{"formula": "amorphous Ga-Zn oxide (Ga:Zn = 5:1)", "case": "O atom (bonded to 2 Ga and 1 Zn at 1.85 to 1.99 Å), defect-free, quenched sample 3", "xc": "r2SCAN", "remark": "such values missed their lab check; a learned potential made the glass", "quadrupole coupling C_Q of ¹⁷O [MHz]": 5.03, "field-gradient asymmetry η": 0.69}
{"formula": "amorphous In-Ga oxide (In:Ga = 1:1)", "case": "O atom (bonded to 1 In and 2 Ga; 2.36 Å from the defect) at an O vacancy with one H 2.1 Å away (charge -1; as H on metal; the missing O was bonded to 1 In and 2 Ga; the metals nearest to the vacant site are Ga at 1.4 Å, In at 1.7 Å, Ga at 2.5 Å, Ga at 3.4 Å and Ga at 3.4 Å)", "xc": "LAK on r²SCAN geometries", "remark": "such values missed their lab check; a learned potential made the glass; the structure isn't a minimum in HSE06; metals trap two of the electrons, and in HSE06 such forms are almost never as stable as charge +1", "quadrupole coupling C_Q of ¹⁷O [MHz]": 3.88}
{"formula": "amorphous In-Zn-O with In:Zn = 5:1", "case": "O atom (bonded to 3 In at 2.07 to 2.14 Å), undefected host, quenched structure no. 7", "xc": "r2SCAN", "remark": "such values missed their lab check; a learned potential made the glass", "quadrupole coupling C_Q of ¹⁷O [MHz]": 3.78, "field-gradient asymmetry η": 0.62}
{"formula": "amorphous InGaZnO4", "case": "O atom (neighbours Zn at 1.95 Å (which has 4 O), Ga at 1.95 Å (4 O), Zn at 1.97 Å (4 O), Ga at 2.03 Å (4 O); 2.38 Å from the defect) at an O vacancy holding one H (charge -1; as H on metal; the missing O was bonded to 2 Ga and 1 Zn; nearest metals Ga at 1.4 Å, Zn at 1.9 Å, Ga at 2.3 Å, Ga at 3.0 Å and Zn at 3.4 Å)", "xc": "LAK on r²SCAN geometries", "remark": "such values missed their lab check; a learned potential made the glass; it may ionize in a larger cell; metals trap two of the electrons, and in HSE06 such forms are almost never as stable as charge +1", "quadrupole coupling C_Q of ¹⁷O [MHz]": 2.08, "field-gradient asymmetry η": 0.53}
{"formula": "In-Ga-Zn oxide (amorphous, 2:3:1 metal atomic ratio)", "case": "O atom (bonded to 2 Ga and 1 Zn; 3.40 Å from the defect) at an O vacancy (charge 0; the missing O was bonded to 3 In and 1 Ga; nearest metals In at 1.7 Å, In at 2.3 Å, Ga at 2.5 Å, Ga at 2.8 Å and In at 2.8 Å)", "xc": "LAK on r²SCAN geometries", "remark": "such values missed their lab check; a learned potential made the glass", "quadrupole coupling C_Q of ¹⁷O [MHz]": 5.05}
{"formula": "amorphous In-Ga-O with In:Ga = 2:1", "case": "O atom (bonded to 2 In and 2 Ga; 2.64 Å from the defect) at an O vacancy (charge +2; the missing O was bonded to 2 In and 2 Ga; nearest metals In at 2.1 Å, Ga at 2.2 Å, In at 2.2 Å, Ga at 2.5 Å and Ga at 3.7 Å)", "xc": "HSE06 on r²SCAN geometries", "remark": "such values missed their lab check; a learned potential made the glass; the sign means little, as η is near 1", "quadrupole coupling C_Q of ¹⁷O [MHz]": 2.68}
{"formula": "amorphous In-Ga-Zn oxide (In:Ga:Zn = 3:2:1)", "case": "O atom (bonded to 2 In and 2 Ga; 3.92 Å from the defect) at interstitial H (charge -1; as a hydroxyl; nearest metals Ga at 2.4 Å, Ga at 2.5 Å, In at 2.6 Å, In at 2.9 Å and Ga at 3.3 Å)", "xc": "LAK on r²SCAN geometries", "remark": "such values missed their lab check; a learned potential made the glass; metals trap two of the electrons, and in HSE06 such forms are almost never as stable as charge +1", "quadrupole coupling C_Q of ¹⁷O [MHz]": 2.50}
{"formula": "amorphous In-Zn oxide (In:Zn = 1:2)", "case": "O atom (bonded to 2 In and 2 Zn; 3.92 Å from the defect) at an O vacancy holding two H (charge +2; as one H on metal and a hydroxyl; the missing O was bonded to 2 In and 2 Zn; nearest metals Zn at 1.9 Å, In at 2.4 Å, Zn at 2.7 Å, In at 2.7 Å and Zn at 3.1 Å)", "xc": "HSE06 on r²SCAN geometries", "remark": "such values missed their lab check; a learned potential made the glass", "quadrupole coupling C_Q of ¹⁷O [MHz]": 1.09}
{"formula": "amorphous In-Ga oxide (In:Ga = 1:2)", "case": "O atom (bonded to 1 In and 2 Ga; 2.79 Å from the defect) at an O vacancy holding one H (charge -1; as H on metal; the missing O was bonded to 2 In and 1 Ga; nearest metals Ga at 1.6 Å, In at 2.4 Å, In at 2.5 Å, Ga at 3.2 Å and Ga at 3.4 Å)", "xc": "LAK on r²SCAN geometries", "remark": "such values missed their lab check; a learned potential made the glass; metals trap two of the electrons, and in HSE06 such forms are almost never as stable as charge +1; includes a lasting rearrangement of the glass", "quadrupole coupling C_Q of ¹⁷O [MHz]": 4.82}
{"formula": "amorphous In-Zn-O with In:Zn = 1:1", "case": "O atom (bonded to 2 In and 2 Zn at 1.98 to 2.19 Å), undefected host, quenched structure no. 6", "xc": "HSE06 on r²SCAN geometries", "remark": "such values missed their lab check; a learned potential made the glass", "quadrupole coupling C_Q of ¹⁷O [MHz]": 2.88}
{"formula": "In-Ga-Zn oxide (amorphous, 2:1:3 metal atomic ratio)", "case": "O atom (bonded to 1 In, 1 Ga and 2 Zn; 2.88 Å from the defect) at an O vacancy (charge 0; the missing O was bonded to 1 In, 1 Ga and 1 Zn; nearest metals Ga at 1.7 Å, Zn at 1.7 Å, In at 2.2 Å, In at 3.0 Å and Zn at 3.3 Å)", "xc": "r2SCAN", "remark": "such values missed their lab check; a learned potential made the glass", "quadrupole coupling C_Q of ¹⁷O [MHz]": -1.40, "field-gradient asymmetry η": 0.82}
{"formula": "amorphous In-Ga-Zn oxide (In:Ga:Zn = 4:1:1)", "case": "O atom (bonded to 3 In and 1 Ga at 1.88 to 2.32 Å), defect-free, quenched sample 7", "xc": "HSE06 on r²SCAN geometries", "remark": "such values missed their lab check; a learned potential made the glass", "quadrupole coupling C_Q of ¹⁷O [MHz]": -3.31}
{"formula": "In-Ga-Zn oxide (amorphous, 3:1:2 metal atomic ratio)", "case": "O atom (bonded to 2 In and 1 Ga; 2.77 Å from the defect) at an O vacancy with one H 4.4 Å away (charge -1; as H on metal; the missing O was bonded to 3 In; the metals nearest to the vacant site are In at 1.5 Å, In at 2.2 Å, Ga at 2.5 Å, In at 2.7 Å and In at 3.5 Å)", "xc": "HSE06 on r²SCAN geometries", "remark": "such values missed their lab check; a learned potential made the glass; it may ionize in a larger cell; metals trap two of the electrons, and in HSE06 such forms are almost never as stable as charge +1; includes a lasting rearrangement of the glass", "quadrupole coupling C_Q of ¹⁷O [MHz]": 5.18}
{"formula": "amorphous Ga-Zn-O with Ga:Zn = 2:1", "case": "O atom (bonded to 3 Ga; 3.40 Å from the defect) at interstitial H (charge -1; as H on metal; nearest metals Ga at 1.5 Å, Zn at 2.2 Å, Ga at 2.7 Å, Ga at 3.2 Å and Zn at 3.7 Å)", "xc": "r2SCAN", "remark": "such values missed their lab check; a learned potential made the glass; usually not the lowest form at this charge", "quadrupole coupling C_Q of ¹⁷O [MHz]": 4.11, "field-gradient asymmetry η": 0.18}
{"formula": "amorphous In-Zn-O with In:Zn = 2:1", "case": "O atom (neighbours In at 2.04 Å (which has 4 O), In at 2.11 Å (6 O), In at 2.20 Å (5 O); 2.5 Å from the defect) at interstitial H (charge -1; as H on metal; nearest metals In at 1.8 Å, In at 1.8 Å, In at 3.2 Å, In at 3.5 Å and In at 3.6 Å)", "xc": "LAK on r²SCAN geometries", "remark": "such values missed their lab check; a learned potential made the glass; usually not the lowest form at this charge; includes a lasting rearrangement of the glass", "quadrupole coupling C_Q of ¹⁷O [MHz]": 5.18, "field-gradient asymmetry η": 0.76}
{"formula": "amorphous Ga-Zn-O with Ga:Zn = 1:1", "case": "O atom (bonded to 2 Ga and 1 Zn; 3.31 Å from the defect) at an O vacancy (charge +2; the missing O was bonded to 2 Ga and 1 Zn; nearest metals Ga at 2.0 Å, Ga at 2.1 Å, Zn at 2.5 Å, Ga at 3.3 Å and Ga at 3.4 Å)", "xc": "HSE06 on r²SCAN geometries", "remark": "such values missed their lab check; a learned potential made the glass", "quadrupole coupling C_Q of ¹⁷O [MHz]": 5.12}
{"formula": "In-Ga-Zn oxide (amorphous, 5:1:6 metal atomic ratio)", "case": "O atom (bonded to 2 In and 2 Zn; 3.52 Å from the defect) at an O vacancy with one H 2.4 Å away (charge -1; as H on metal; the missing O was bonded to 1 In and 2 Zn; the metals nearest to the vacant site are Zn at 1.5 Å, Zn at 1.6 Å, In at 2.4 Å, Zn at 2.8 Å and Zn at 2.9 Å)", "xc": "r2SCAN", "remark": "such values missed their lab check; a learned potential made the glass; it may ionize in a larger cell; metals trap two of the electrons, and in HSE06 such forms are almost never as stable as charge +1; the sign means little, as η is near 1", "quadrupole coupling C_Q of ¹⁷O [MHz]": -2.69, "field-gradient asymmetry η": 0.93}
{"formula": "amorphous In2O3 (a-In2O3)", "case": "O atom (bonded to 4 In at 2.08 to 2.28 Å) (the lower in coupling of 2 such), undefected host, quenched structure no. 7", "xc": "HSE06 on r²SCAN geometries", "remark": "such values missed their lab check; a learned potential made the glass; the sign means little, as η is near 1", "quadrupole coupling C_Q of ¹⁷O [MHz]": -2.32}
{"formula": "amorphous Ga2O3 (a-Ga2O3)", "case": "O atom (bonded to 3 Ga; 3.42 Å from the defect) at interstitial H (charge +1; as a hydroxyl; nearest metals Ga at 2.4 Å, Ga at 2.7 Å, Ga at 3.1 Å, Ga at 3.3 Å and Ga at 3.3 Å)", "xc": "LAK on r²SCAN geometries", "remark": "such values missed their lab check; a learned potential made the glass", "quadrupole coupling C_Q of ¹⁷O [MHz]": 4.89}
{"formula": "amorphous In-Ga-O with In:Ga = 3:1", "case": "O atom (bonded to 3 In and 1 Ga; 3.44 Å from the defect) at an O vacancy (charge +2; the missing O was bonded to 3 In and 1 Ga; nearest metals In at 1.9 Å, In at 2.2 Å, Ga at 2.4 Å, In at 2.6 Å and In at 3.3 Å)", "xc": "LAK on r²SCAN geometries", "remark": "such values missed their lab check; a learned potential made the glass", "quadrupole coupling C_Q of ¹⁷O [MHz]": 2.51}
{"formula": "In-Ga-Zn oxide (amorphous, 2:1:1 metal atomic ratio)", "case": "O atom (neighbours In at 2.05 Å (which has 5 O), In at 2.09 Å (6 O), In at 2.29 Å (4 O); 2.26 Å from the defect) at an O vacancy with one H 3.4 Å away (charge -1; as H on metal; the missing O was bonded to 3 In and 1 Zn; the metals nearest to the vacant site are Ga at 1.6 Å, In at 1.7 Å, In at 2.4 Å, Zn at 3.0 Å and In at 3.6 Å)", "xc": "r2SCAN", "remark": "such values missed their lab check; a learned potential made the glass; metals trap two of the electrons, and in HSE06 such forms are almost never as stable as charge +1", "quadrupole coupling C_Q of ¹⁷O [MHz]": 5.58, "field-gradient asymmetry η": 0.60}
{"formula": "amorphous In-Zn-O with In:Zn = 1:3", "case": "O atom (bonded to 1 In and 2 Zn; 1.56 Å from the defect) at interstitial H (charge +1; as a hydroxyl; nearest metals Zn at 2.3 Å, Zn at 2.4 Å, In at 2.6 Å, In at 2.8 Å and In at 2.9 Å)", "xc": "r2SCAN", "remark": "such values missed their lab check; a learned potential made the glass", "quadrupole coupling C_Q of ¹⁷O [MHz]": -3.10, "field-gradient asymmetry η": 0.84}
{"formula": "amorphous In-Ga-O with In:Ga = 1:5", "case": "O atom (bonded to 1 In and 3 Ga; to 3 Ga without the defect; 3.41 Å from the defect) at an O vacancy (charge +2; the missing O was bonded to 2 In and 2 Ga; nearest metals Ga at 1.7 Å, Ga at 2.2 Å, In at 2.5 Å, In at 2.9 Å and Ga at 3.1 Å)", "xc": "HSE06 on r²SCAN geometries", "remark": "such values missed their lab check; a learned potential made the glass; includes a lasting rearrangement of the glass", "quadrupole coupling C_Q of ¹⁷O [MHz]": 3.14}
{"formula": "amorphous In-Zn-O with In:Zn = 1:5", "case": "O atom (bonded to 1 In and 3 Zn; 2.89 Å from the defect) at an O vacancy (charge +2; the missing O was bonded to 2 In and 2 Zn; nearest metals Zn at 2.0 Å, In at 2.4 Å, Zn at 2.6 Å, In at 2.9 Å and Zn at 3.3 Å)", "xc": "LAK on r²SCAN geometries", "remark": "such values missed their lab check; a learned potential made the glass", "quadrupole coupling C_Q of ¹⁷O [MHz]": -2.94}
{"formula": "In-Ga-Zn oxide (amorphous, 1:3:6 metal atomic ratio)", "case": "O atom (bonded to 1 Ga and 2 Zn; 3.95 Å from the defect) at an O vacancy holding two H (charge +2; as one H on metal and a hydroxyl; the missing O was bonded to 2 Ga and 1 Zn; nearest metals Ga at 1.8 Å, Ga at 1.9 Å, Zn at 2.6 Å, Zn at 3.2 Å and Ga at 3.4 Å)", "xc": "HSE06 on r²SCAN geometries", "remark": "such values missed their lab check; a learned potential made the glass", "quadrupole coupling C_Q of ¹⁷O [MHz]": 4.81}
{"formula": "In-Ga-Zn oxide (amorphous, 1:3:2 metal atomic ratio)", "case": "O atom (bonded to 2 Ga and 1 Zn; to 2 Ga and 2 Zn without the defect; 2.10 Å from the defect) at an O vacancy (charge 0; the missing O was bonded to 2 Ga and 2 Zn; nearest metals Zn at 1.5 Å, Ga at 1.5 Å, Zn at 2.3 Å, Ga at 2.3 Å and Ga at 3.5 Å)", "xc": "HSE06 on r²SCAN geometries", "remark": "such values missed their lab check; a learned potential made the glass", "quadrupole coupling C_Q of ¹⁷O [MHz]": 5.80}
{"formula": "In-Ga-Zn oxide (amorphous, 1:1:4 metal atomic ratio)", "case": "O atom (bonded to 2 Ga and 1 Zn; 2.78 Å from the defect) at interstitial H (charge +1; as a hydroxyl; nearest metals Zn at 2.3 Å, Ga at 2.4 Å, Zn at 2.5 Å, Ga at 2.6 Å and Zn at 3.1 Å)", "xc": "LAK on r²SCAN geometries", "remark": "such values missed their lab check; a learned potential made the glass; includes a lasting rearrangement of the glass", "quadrupole coupling C_Q of ¹⁷O [MHz]": 5.39}
{"formula": "amorphous In-Ga-Zn oxide (In:Ga:Zn = 1:1:2)", "case": "O atom (bonded to 2 Ga and 1 Zn; 3.07 Å from the defect) at interstitial H (charge -1; as H on metal; nearest metals Zn at 1.6 Å, Ga at 1.7 Å, Ga at 3.5 Å, In at 3.5 Å and In at 3.6 Å)", "xc": "HSE06 on r²SCAN geometries", "remark": "such values missed their lab check; a learned potential made the glass; usually not the lowest form at this charge", "quadrupole coupling C_Q of ¹⁷O [MHz]": 5.72}
{"formula": "In-Ga-Zn oxide (amorphous, 3:1:1 metal atomic ratio)", "case": "O atom (bonded to 2 In and 1 Zn; 2.64 Å from the defect) at an O vacancy with one H 3.4 Å away (charge -1; as H on metal; the missing O was bonded to 2 In, 1 Ga and 1 Zn; the metals nearest to the vacant site are In at 1.9 Å, In at 1.9 Å, In at 2.5 Å, Zn at 2.5 Å and Ga at 3.3 Å)", "xc": "HSE06 on r²SCAN geometries", "remark": "such values missed their lab check; a learned potential made the glass; metals trap two of the electrons, and in HSE06 such forms are almost never as stable as charge +1", "quadrupole coupling C_Q of ¹⁷O [MHz]": 4.80}
{"formula": "amorphous Ga-Zn-O with Ga:Zn = 1:5", "case": "O atom (bonded to 1 Ga and 3 Zn; 3.21 Å from the defect) at an O vacancy (charge +2; the missing O was bonded to 1 Ga and 2 Zn; nearest metals Zn at 2.0 Å, Zn at 2.7 Å, Ga at 2.7 Å, Zn at 2.8 Å and Zn at 3.0 Å)", "xc": "r2SCAN", "remark": "such values missed their lab check; a learned potential made the glass; includes a lasting rearrangement of the glass", "quadrupole coupling C_Q of ¹⁷O [MHz]": 3.88, "field-gradient asymmetry η": 0.45}
{"formula": "In-Ga-Zn oxide (amorphous, 4:2:3 metal atomic ratio)", "case": "O atom (bonded to 3 In and 1 Ga; 3.36 Å from the defect) at an O vacancy holding one H (charge -1; as H on metal; the missing O was bonded to 2 In and 2 Zn; nearest metals In at 1.7 Å, In at 2.1 Å, Zn at 2.3 Å, Zn at 2.3 Å and In at 3.2 Å)", "xc": "LAK on r²SCAN geometries", "remark": "such values missed their lab check; a learned potential made the glass; metals trap two of the electrons, and in HSE06 such forms are almost never as stable as charge +1", "quadrupole coupling C_Q of ¹⁷O [MHz]": 2.15}
{"formula": "In-Ga-Zn oxide (amorphous, 5:1:3 metal atomic ratio)", "case": "O atom (bonded to 2 In and 2 Zn at 1.92 to 2.20 Å), undefected host, quenched structure no. 5", "xc": "HSE06 on r²SCAN geometries", "remark": "such values missed their lab check; a learned potential made the glass", "quadrupole coupling C_Q of ¹⁷O [MHz]": 2.29}